DFT results

An O atom (bonded to 1 In and 2 Zn at 1.87 to 2.02 Å) in InGaZnO4 (amorphous, low density, 5.24 g/cm³) (defect-free, quenched sample 7) was studied in r2SCAN with semicore states (remark: such values missed their lab check; a learned potential made the glass), where its quadrupole coupling C_Q of ¹⁷O equals 4.69 MHz.